First-principles data

[r2SCAN] melt-quenched amorphous InGaZnO4 (quench rate 3 K/ps), Ga atom (bonded to 4 O; 3.88 Å from the defect) at an O vacancy holding one H (charge +1; as H on metal; the missing O was bonded to 1 In, 1 Ga and 1 Zn; nearest metals In at 1.7 Å, Ga at 2.1 Å, Zn at 2.2 Å, Zn at 2.8 Å and Ga at 3.0 Å) (remark: not checked against measurements; a learned potential made the glass; without the cell's charged background, about 0.2 eV higher per unit of positive charge; with the core hole its sign may differ): Ga 1s XPS binding energy shift (initial-state approximation) referenced to the mean of all Ga sites in the defect-free film = -0.01 eV, initial-state Ga 1s core-level binding energy shift relative to the same atom in the defect-free structure = 0.02 eV